HSE06 on r2SCAN geometries predicts that a Zn atom (bonded to 4 O; 3.31 Å from the defect) at an O vacancy holding one H (charge +1; as H on metal; the missing O was bonded to 1 Ga and 2 Zn; nearest metals Ga at 1.9 Å, Zn at 2.1 Å, Zn at 2.2 Å, Zn at 3.0 Å and Ga at 3.0 Å) in amorphous InGaZnO4 of low density (5.24 g/cm³) (remark: such values missed their lab check; a learned potential made the glass; includes a lasting rearrangement of the glass) has a ⁶⁷Zn NMR quadrupolar coupling parameter C_Q of 20.5 MHz.